First-principles data

r²SCAN+rVV10 run on Ra2FeTaO6 [#225], neutral vacancy on the Ra sublattice, 40-atom simulation cell, with respect to the elemental phases (remark: not the ground state) finished: formation enthalpy = 9.25 eV
DFT (r2SCAN) run on Ta2Nb4C3 [#8], neutral vacancy on the Nb sublattice (site 1 of 4), 27-atom supercell finished: average outward relaxation of the first-neighbor shell around the defect = 0.090 Å, max. displacement of host atoms = 0.091 Å
HSEsol run on V3Se4 [#12] (remark: not the ground state) finished: theoretical band gap = 0.00 eV
PBE0 run on MgCdTe2 [#25], Bi at the Te position (site 6 of 6), 8.33% Bi-doped finished: theoretical electronic gap between occupied and empty levels = 0.000 eV
DFT (r2SCAN) run on Y6SiTe3S2 [#12], neutral Si on the Te site (site 2 of 2), 36-atom supercell finished: average DOS within approximately ±0.4 eV of the Fermi level = 0.350 states/eV per atom
DFT-PBEsol run on PdAu(100) surface [#51], 7.0 Å thick finished: surface formation energy = 1.31 J/m2
HISS run on CuAl2-type Ta2Ni finished: average DOS within approximately ±0.4 eV of the Fermi level = 0.636 states/eV per atom
HSE12 run on Co2Pt2NiAl5 [Amm2] finished: V/N = 13.0 Å^3/atom